Computed values

gas-phase protolysis Ni(CH2CHCH2)Cp + HBr → Ni(CH2CHCH2)Br + CpH
functional: transition-state theory with Eckart tunneling on ωB97M-V//ωB97X-D3(BJ)
remark: this method missed its lab check on rates
log10 of the rate constant in cm³ molecule⁻¹ s⁻¹ (100 °C, high-pressure limit): -21.4
log10 of the rate constant in cm³ molecule⁻¹ s⁻¹ (200 °C, high-pressure limit): -19.7
log10 of the rate constant in cm³ molecule⁻¹ s⁻¹ (300 °C, high-pressure limit): -18.6
log10 of the rate constant in cm³ molecule⁻¹ s⁻¹ (400 °C, high-pressure limit): -17.8

the gas-phase abstraction Pt(acac)2 + Cl → Pt(CH3C(O)CHC(CH2)O)(acac) + HCl, acac: acetylacetonate
functional: transition-state theory with Eckart tunneling on PW6B95-D3(BJ)//ωB97X-D3(BJ)
remark: not checked against measurements
log10 of the rate constant in cm³ molecule⁻¹ s⁻¹ (100 °C, high-pressure limit): -9.4
log10 of the rate constant in cm³ molecule⁻¹ s⁻¹ (200 °C, high-pressure limit): -9.5
log10 of the rate constant in cm³ molecule⁻¹ s⁻¹ (300 °C, high-pressure limit): -9.6
log10 of the rate constant in cm³ molecule⁻¹ s⁻¹ (400 °C, high-pressure limit): -9.7